Calculated properties

Crystal, Symmetry, Functional, Formation enthalpy [eV per atom]
PbHg2ZnTe4, R3m, PBEsol, -0.15
WMo3Se3Te5, P3m1, rev-vdW-DF2, -0.34
Lu₄SbSe₃, I4/mmm, r²SCAN+SOC, -1.62
LiHfIrSn, F4̄3m, LDA, -0.79